Computed values

We ran r2SCAN on r2SCAN+rVV10 geometries on a surface Al atom (bonded to 3 O, and to O of the adsorbate; 0.3 Å above the adsorbate-free surface's top heavy atom) beside intact adsorbed acetone on bare α-Al₂O₃ (0001) substrate (coverage 0.73 × 10¹⁴ cm⁻²) and found that its Bader effective charge of aluminum in the ground state is 2.48 e and its final-state Bader charge of Al, including the core-hole charge is 2.99 e.